The (010) surface of MoFeP (Pnma) (5.5 Å film) was studied in MACE-MPA-0 (machine-learned potential), where its surface energy equals 2.57 J/m².
The (10-10) surface plane of CuTiSn (P6_3mc) (11.5 Å film) was studied in DFT-PBE, where its surface energy equals 1.31 J/m².
Within DFT-PBEsol, the (11-20) surface plane of GaAlNAs (R3m) (7.1 Å film) (remark: doubtful: it includes the strain energy of another functional's geometry) is found to have a surface energy of 0.27 J/m².
The (110) surface of ScInN2 (P4/mmm) (4.6 Å film) was studied in PET-OMAD-S (machine-learned potential), where its surface energy equals 1.02 J/m².
Within DFT (r2SCAN), the (100) surface plane of CaPd2As2 (I4/mmm) (8.6 Å film) is found to have a surface energy of 0.88 J/m².
The (100) surface of SrAgSeF (P4/nmm) (6.3 Å film) was studied in DFT-PBE, where its surface energy equals 0.62 J/m².
Within PET-OMat-S (machine-learned potential), the (010) surface plane of ordered Sn0.5Ge0.5Te (Cm) (6.4 Å film) is found to have a surface energy of 0.33 J/m².
The (10-10) surface plane of Na3As-type sodium antimonide (13.9 Å film) was studied in WC (remark: doubtful: it includes the strain energy of another functional's geometry), where its surface energy equals 0.67 J/m².